formula	symmetry	case	method	remark	result
YHg₂Al₂	I4/mmm	-	LDA	-	formation energy per atom -0.50 eV/atom
Pt2NiSi3	R3m	-3% biaxial strain in the (11-20) plane	LDA	-	D(E) averaged from about 0.2 eV below to about 0.2 eV above EF 0.431 states/eV per atom
Mg₂CdZn₄O₇	R3m	-	HSE06	-	calculated VBM–CBM gap 2.03 eV
K2TeCl4Br2	I4/mmm	-	OFR2	-	directionally averaged hole effective mass (harmonic mean) 1.287 m₀
Fe₃Pt₂PdNi₆	Pmm2	under an applied pressure of 7.5 GPa	HSE06	-	D(E) averaged from about 0.4 eV below to about 0.4 eV above EF 0.245 states/eV per atom; DOS spin polarization near EF -20.77 %; maximum site-projected spin moment 3.616 μ_B
VRuCoAl	P4mm	-	PBEsol	-	K0 224 GPa
Ba₂TaSnO₆	P4/mmm	-	SevenNet-l3i5 (machine-learned potential)	-	formation energy per atom -2.54 eV/atom
AuPd₄NiSn₂	Amm2	-	PBEsol	-	D(E) averaged from about 0.2 eV below to about 0.2 eV above EF 0.441 states/eV per atom
ICl3	P-1	-	r2SCAN	-	calculated lowest direct band-gap energy E_dir 2.136 eV
BiSbS₃	-	2D sheet	PBEsol	-	calculated VBM–CBM gap 0.68 eV
SrLiSb	P63/mmc	-	MACE-MPA-0 (machine-learned potential)	-	formation energy per atom -0.94 eV/atom
Y6SiGe5	C2	-	r2SCAN	-	crystal density 5.679 g/cm3; average nearest-neighbor distance 2.799 Å; a 8.958 Å; lattice parameter b 10.69 Å; c 5.817 Å; conventional unit cell angle β 104.0 degrees
PSF₃	Pmn2₁	-	rev-vdW-DF2	-	formation energy per atom -1.94 eV/atom
Ag₅Se₂Cl	C2/m	-	AM05	-	calculated VBM–CBM gap 0.81 eV
W3S2Se2Te2	P3m1	at 0.5 GPa	r2SCAN+D3(BJ)	-	electron band mass 0.60 m₀
CsCl-type RhTi	-	-	r2SCAN	doubtful: the cell is unstable against strain in DFT	second-order elastic constant C11 151.8 GPa; second-order elastic constant C12 229.0 GPa; second-order elastic constant C44 60.15 GPa